## CaGePt [No. 14], germanium-site aluminum, 12.5% Al
r2SCAN+SOC results
remark: doubtful: the average over energy may be far from the value at the Fermi level itself, and can even change the other way
density of states within about 0.4 eV of the Fermi level: 0.266 states/eV per atom

## β-W
TPSS results
density of states within about 0.4 eV of the Fermi level: 0.434 states/eV per atom

## Cu2MgRh [No. 123]
optPBE-vdW results
density of states within about 0.4 eV of the Fermi level: 0.510 states/eV per atom

## InIr4Sb3Sr2 [No. 115], neutral antimony monovacancy (5-fold site), 40-atom cell
r2SCAN-L results
density of states within about 0.4 eV of the Fermi level: 0.549 states/eV per atom

## AuCa2Ge4Pt3 [No. 115]
OFR2 results
density of states within about 0.4 eV of the Fermi level: 0.422 states/eV per atom

## Fe2PdPtSi2 [No. 99], iron-site osmium, 1 in 8
DFT (PBEsol) results
density of states within about 0.4 eV of the Fermi level: 0.655 states/eV per atom
spin polarisation near the Fermi level: -57.37 %
net spin moment of the cell: 13.39 μB
largest spin moment on one atom: 1.904 μB

## VNiGa [I4mm], neutral Ni vacancy, 27-atom cell
HSEsol results
density of states within about 0.4 eV of the Fermi level: 0.462 states/eV per atom

## Ge6NbVZr [No. 3]
HSE06 hybrid DFT results
density of states within about 0.4 eV of the Fermi level: 0.260 states/eV per atom
energy of mixing from Zr2VGe6 and Nb2VGe6 in the C222 structure: -5.051 meV/atom

## ZrTaCo4 [F-43m], Ir substituting for Co, 1 in 16
DFT (PBEsol) results
density of states within about 0.4 eV of the Fermi level: 1.323 states/eV per atom
spin polarisation near the Fermi level: -14.50 %
net spin moment of the cell: 5.873 μB
largest spin moment on one atom: 0.467 μB

## Cr3Si-type Nb3Si, silicon-site chromium, 1 in 8
HSEsol results
density of states within about 0.4 eV of the Fermi level: 0.751 states/eV per atom

## TiO [P-62m], Ta substituting for Ti (6-fold site), 1 in 18
HSE06 hybrid DFT results
density of states within about 0.4 eV of the Fermi level: 0.209 states/eV per atom

## AgAl6Sr [No. 123], neutral aluminum monovacancy (5-fold site), 32-atom cell
OFR2 results
density of states within about 0.4 eV of the Fermi level: 0.286 states/eV per atom

## L1₂-ordered AgPt3, silver-site yttrium, 12.5% Y
DFT (PBEsol) results
density of states within about 0.4 eV of the Fermi level: 0.884 states/eV per atom

## Ga4Pd6Y [No. 187]
optB88-vdW results
density of states within about 0.4 eV of the Fermi level: 0.408 states/eV per atom

## Al11Ti4Zn [No. 99], aluminum-site gallium (site 6 of 7), 9.09% Ga
r2SCAN meta-GGA results
density of states within about 0.4 eV of the Fermi level: 0.329 states/eV per atom

## La2BiO2 [I4/mmm]
r2SCAN+rVV10 results
density of states within about 0.4 eV of the Fermi level: 0.154 states/eV per atom